DFT results

compound & space group & case & theory & result & expt. \\
\hline
MgSn₃O₄ & I4mm, no. 107 & neutral Mg on the Sn site (site 2 of 2), supercell size: 32 atoms, reference: pure elements & rev-vdW-DF2 & defect formation enthalpy ΔHf -1.92 eV & - \\
β-GaS & P6₃/mmc, no. 194 & isolated sheet, 4L & PBE0@PBE & valence band maximum below the vacuum level 6.55 eV & GaS (P63/mmc): ionisation energy = 6.5 eV \\